DFT results

CuSe [R3m] was studied in r²SCAN, where its ρ_calc equals 5.870 g/cm³, its avg. NN distance r_NN equals 2.353 Å, its lattice parameter a equals 3.787 Å, its unit-cell edge length c equals 29.22 Å and its average Se-site bond length (4 nearest neighbors) equals 2.360 Å. When CuSe (P63/mmc) is measured, the density is 5.99 g/cm³ (298 K).

Within HSE, orthorhombic Ba4GeTeIBr [#74] (ordering with Imma symmetry, 100% of pairs unlike) is found to have a ρ_calc of 4.614 g/cm³, an avg. NN distance r_NN of 3.362 Å, a lattice parameter a of 9.825 Å, a unit-cell parameter b of 14.06 Å and a unit-cell edge length c of 9.964 Å.

Within r²SCAN, tetragonal La2Sn2O5Se2 [#139] is found to have a ρ_calc of 6.127 g/cm³, an avg. NN distance r_NN of 2.306 Å, a lattice parameter a of 4.061 Å, a unit-cell edge length c of 24.76 Å and an average Sn-site bond length (5 nearest neighbors) of 2.065 Å.

Within GGA-PBEsol, TiCoBi [F-43m] is found to have a ρ_calc of 9.963 g/cm³, an avg. NN distance r_NN of 2.576 Å, a lattice parameter a of 5.949 Å and an average Bi-site bond length (4 nearest neighbors) of 2.576 Å.